1. Al₃Sc (111)/LaOBr (001) (matlockite structure): r²SCAN+rVV10 with HSE06 band edges Schottky barrier Φn 1.42 eV
2. LaRhO₃ (100) contacted by Ta (110), coincidence cell 2: r²SCAN+rVV10 with HSE06 band edges (remark: this method failed a lab check: a barrier's change between two metals on one substrate) Schottky barrier Φn 0.504 eV, Schottky barrier Φp 1.64 eV